Computed values

formula & space group & system & functional & remark & result \\
\hline
monoclinic HZO & Pc & vacancy-fluorine pair (v_O–F_O), polar orthorhombic host with alternating hafnium and zirconium (001) planes, -3 charge state, on two oxygen sites, one with 2 Hf neighbors at 2.04–2.13 Å and 1 Zr at 2.17 Å, one with 2 Zr at 2.04–2.16 Å and 1 Hf at 2.13 Å & r²SCAN & such values missed their lab check, which had only other elements & initial-state Zr 3d binding-energy shift from the perfect crystal (one atom 1.1 Å from the defect's centre) -2.14 eV; initial-state Hf 4f binding-energy shift from the perfect crystal (one atom 2.4 Å from the defect's centre) -0.71 eV; initial-state Zr 3d binding-energy shift from the perfect crystal (one atom 2.8 Å from the defect's centre) -1.68 eV; initial-state Zr 3d binding-energy shift from the perfect crystal (one atom 2.9 Å from the defect's centre) -0.19 eV; initial-state Hf 4f binding-energy shift from the perfect crystal (one atom 3.4 Å from the defect's centre) -0.07 eV; initial-state Hf 4f binding-energy shift from the perfect crystal (one atom 3.5 Å from the defect's centre) -1.31 eV \\
monoclinic zirconium dioxide & - & oxygen-silicon pair (O_i–Si_Zr), -2 charge state, on the oxygen site with 3 zirconium neighbors between 2.05 and 2.16 Å & r²SCAN & such values missed their lab check, which had only other elements & initial-state Zr 3d binding-energy shift from the perfect crystal (one atom 1.7 Å from the defect's centre) -0.19 eV; initial-state Zr 3d binding-energy shift from the perfect crystal (one atom 2.4 Å from the defect's centre, the lower in value of 2 sorts there) -0.38 eV; initial-state Zr 3d binding-energy shift from the perfect crystal (one atom 2.4 Å from the defect's centre, the higher in value of 2 sorts there) -0.16 eV; initial-state Zr 3d binding-energy shift from the perfect crystal (one atom 2.5 Å from the defect's centre) 0.26 eV; initial-state Zr 3d binding-energy shift from the perfect crystal (one atom 4.7 Å from the defect's centre) -0.27 eV; initial-state Zr 3d binding-energy shift from the perfect crystal (one atom 4.9 Å from the defect's centre) -0.56 eV \\